DFT results

Formula, Symmetry, Case, Method, Remark, Result
4H-carborundum, -, "silicon–carbon divacancy, 4H polytype, charge +1, spin 3/2, on the hexagonal site of C and the hexagonal site of Si, about C3v symmetry, nucleus: Si with 3 C at 1.86 to 1.87 Å, 3.27 Å from the atom with the most spin, mean of 3 alike", PBEsol on HSE06 geometries, a state with opposed spins is lower; not HSE06's ground state; not a gapped ground state in this method, net spin on the atom (in its Voronoi cell) 0.019 electrons
diamond cubic Si, Fd-3m, "Al on Si's site next to Au on Si's site, charge -1, spin 1/2, about Cs symmetry, nucleus: Si with 4 Si at 2.32 to 2.36 Å, 4.7 Å from the atom with the most spin, mean of 2 alike", HSE06 hybrid DFT, -, net spin on the atom (in its Voronoi cell) 0.016 electrons; net s spin on the atom (in its PAW sphere) 0.002 electrons; net p spin on the atom (in its PAW sphere) 0.007 electrons
m-hafnium(IV) oxide, -, "O vacancy defect complexed with a F atom occupying an O lattice site, charge 0, spin 1/2, on the O site with 4 Hf at a mean 2.20 Å and the O site with 3 Hf at a mean 2.08 Å, about C1 symmetry, nucleus: F with 3 Hf at 2.13 to 2.26 Å, part of the defect, 2.21 Å from the atom with the most spin", HSE06 hybrid DFT, -, net spin on the atom (in its Voronoi cell) 0.049 electrons; net p spin on the atom (in its PAW sphere) 0.007 electrons